Calculations on gaseous Pt(CO)2(SMe2)⁺ (doublet, cation of: dicarbonyl(dimethyl sulfide)platinum) with ωB97X-D3(BJ) yield a shortest Pt-C distance (center to ligand) of 1.955 Å, a longest Pt-C distance (center to ligand) of 1.980 Å, a Pt-S distance of 2.381 Å, a C-Pt-C angle of 166 degrees, a smallest C-Pt-S angle of 95 degrees and a largest C-Pt-S angle of 99 degrees.
Calculations on W replacing Ga, plus added H, near the interface of an amorphous SiO2 layer on amorphous InGaZnO4 (2.7 Å from interface 1 on the amorphous InGaZnO4 side) with r²SCAN (remark: one site in one model; one charge is only metastable; the glass itself may hold the carrier; the passivant doesn't stay bonded at the defect; includes a wider rearrangement of the stack; an unsure charge correction; its depth differs with its charge; the same calculation in HSE06 missed its lab check) yield a transition level above valence band of amorphous InGaZnO4 (+4/+2) of 2.26 eV and a transition level above valence band of amorphous InGaZnO4 (+4/+1) of 2.18 eV.
Calculations on the Xe–Ta pair (neutral atoms, isolated) (most stable electronic state found, E = 0 for the dissociated atoms) with scalar-relativistic Hartree-Fock (remark: not checked against measurements; lacks spin-orbit coupling, which matters here) yield an interaction energy (3.25 Å apart) of 0.390 eV and an interaction energy (3.5 Å apart) of 0.280 eV.
Calculations on C on Si's site next to a vacancy of Si in diamond cubic Si (space group Fd-3m) (charge -1, spin 1/2, about Cs symmetry, nucleus: Si with 4 Si at 2.35 to 2.36 Å, 3.81 Å from the atom with the most spin, mean of 2 alike) with HSE yield a net spin on the atom (in its Voronoi cell) of 0.037 electrons, a net s spin on the atom (in its PAW sphere) of 0.004 electrons, a net p spin on the atom (in its PAW sphere) of 0.013 electrons and a net d spin on the atom (in its PAW sphere) of 0.001 electrons.
With r2SCAN ΔSCF on r2SCAN+rVV10 geometries, we obtain for an N atom (in C6H17HfN2O; bonded to 2 C and Hf; one of 2 alike) of the adsorbed product of the step O-Hf(NEtMe)3* + H2O → O-Hf(NEtMe)2(OH)* + HNEtMe (earlier: Hf(NEtMe)4 binds at O-H and loses NEtMe as HNEtMe) on hydroxylated α-Al2O3(0001) (15.3 bridging OH/nm²) (at a coverage of 0.73/nm²) (remark: its lab check passed, but had no case like this; the product may have lower forms) a core-level N 1s binding energy (from the vacuum level of the adsorbate-free surface, calibrated to one measured line) of 401.42 eV.
With RPBE-D3//r2SCAN+rVV10, we obtain for C2H6 adsorbate on hydroxylated hexagonal wurtzite ZnO(10-10) with surface densities of 3.0 nm⁻² terminal OH, 3.0 nm⁻² bridging OH and 3.0 nm⁻² H2O (associative (non-dissociative) adsorption at 0.75 nm⁻²) (remark: not checked against measurements) an adsorption energy (negative if bound) of -0.29 eV.
Calculations on wurtzite-type GaN containing Ge at 18.8% of cation sites and charge-balancing cation vacancies at 6.25% of cation sites (fully relaxed, one Ga36Ge9N48 SQS, lowest unconstrained polarization switching pathway found for 48 f.u.) with r2SCAN+rVV10 (remark: not checked against measurements) yield a switching barrier of 94.5 meV per formula unit.
Calculations on polar orthorhombic (Pca21) ZrO2 with Gd on 6.25% of the cation sites, Ge on 3.12% of the cation sites and compensating vacancies on 1.56% of the O sites (stress-free, one quasi-random Zr29Gd2GeO63 cell, single domain, axis 1 the long one and 3 along the polarization as counted from fluorite) with DFT-LDA (remark: not checked against measurements; functionals disagree widely) yield a piezoelectric constant e33 of -1.70 C/m².
With DFT-LDA, we obtain for In-Y co-doped wurtzite AlN with 4.17% In and 4.17% Y on the cation sites (zero pressure, one Al44In2Y2N48 SQS) a static permittivity perpendicular to c (at fixed strain) of 8.58 and a static permittivity along c (at fixed strain) of 10.21.
With HSE, we obtain for interstitial O in amorphous InGaZnO4 of low density (4.75 g/cm³) (at a site where it rests at charge 0 as a peroxide ion, with O bonded to Zn at 1.92 Å, In at 2.20 Å, and O bonded to In at 2.14 Å, In at 2.31 Å, Fermi level at the conduction band minimum, against ½O2) (remark: a learned potential made the glass; not checked against measurements, and a related check on crystals missed; one site in one model; includes a lasting rearrangement of the glass) a formation energy (charge 0) of 0.73 eV.
Calculations on the reaction Si-N + H2 → Si-H + H-N of one molecule with one Si-N bond in hydrogenated silicon-rich silicon nitride (SRN, a-SiN:H, H atomic fraction 13%) represented by Si52N56H16 (reactant state with the molecule at one representative scissile bond (1.75 Å), target Si centre bound to 4 N, leaving-group N bound to 3 Si at 125° and 127° to the scissile bond) with r2SCAN+rVV10 (remark: the glass is a bond-switching model) yield a Bader charge of the attacked Si of 3.10 e, a Bader charge of the leaving N of -2.33 e, a Bader charge of the molecule's attacking H of 0.00 e and a Bader charge of the transferred H of -0.01 e.
Calculations on tetragonal ZrO2 in P42/nmc with La at 6.25% of the cation sites, compensating O vacancies at 1.56% and non-compensating O vacancies at 1.56% of the O sites (zero pressure, one Zr30La2O62 SQS) with r2SCAN+rVV10 yield a mean Born effective charge of La of 4.24 e, a mean Born effective charge of Zr of 5.36 e and a mean Born effective charge of O of -2.73 e.
With HSE06 on r2SCAN geometries, we obtain for an O atom (bonded to 1 Ga and 2 Zn; 2.97 Å from the defect) at interstitial H (charge -1; as a hydroxyl; nearest metals Ga at 2.3 Å, Zn at 2.4 Å, Zn at 2.5 Å, Ga at 2.6 Å and In at 2.8 Å) in non-crystalline In–Ga–Zn oxide with [In]:[Ga]:[Zn] = 1:1:2 (remark: such values missed their lab check; a learned potential made the glass; metals trap two of the electrons, and in HSE06 such forms are almost never as stable as charge +1; includes a lasting rearrangement of the glass) a quadrupole coupling C_Q of ¹⁷O of 5.38 MHz.
Calculations on an In atom (bonded to 5 O; 2.77 Å from the defect) at interstitial H (charge -1; as H on metal; nearest metals In at 1.8 Å, In at 2.0 Å, In at 2.8 Å, In at 3.0 Å and In at 3.4 Å) in non-crystalline In–Ga–Zn oxide with [In]:[Ga]:[Zn] = 3:1:2 with LAK on r2SCAN geometries (remark: such values missed their lab check, which had only other elements; a learned potential made the glass; usually not the lowest form at this charge; includes a lasting rearrangement of the glass) yield a quadrupole coupling C_Q of ¹¹⁵In of -217 MHz.
Calculations on the gas-phase reaction SiF3(OMe) → SiHF3 + HCHO with PBE0-D3(BJ) yield a magnitude of the transition state's imaginary frequency of 488 cm-1, a C-H distance in the transition state (breaking bond) of 1.622 Å, a Si-O distance in the transition state (breaking bond) of 2.020 Å and a Si-H distance in the transition state (forming bond) of 1.555 Å.
Calculations on the removal of one surface atom as SiF4(g) on Si0.5Ge0.5(100)(2×1) with one Cl per dimer atom, after Cl-to-F exchange of 4.9 Cl/nm² (A = 1.23 nm² per surface cell) with rev-vdW-DF2//r2SCAN+rVV10 (remark: not checked against measurements; a rebuilt layer, which a real surface needn't reach; an upper bound; one random arrangement of the alloy) yield a removal energy (at the easiest site found, with any ligands taken from the surface) of 1.36 eV.